tetragonal MgBeSi2P4 (I-4, tetragonal), Ge-for-P substitution / r2SCAN, against HSE06's band edges / defect's donor level, below the conduction-band bottom 1.14 eV / defect's acceptor level, above the valence-band top 1.34 eV / defect's deepest level, from the nearer band edge 0.83 eV / peak of the defect's emission 1.07 eV / defect's classical barrier to capture 1.05 eV
polar orthorhombic zirconia, Fe interstitial / r2SCAN, against HSE06's band edges / defect's donor level, below the conduction-band bottom 1.44 eV / defect's acceptor level, above the valence-band top 4.19 eV / defect's deepest level, from the nearer band edge 2.62 eV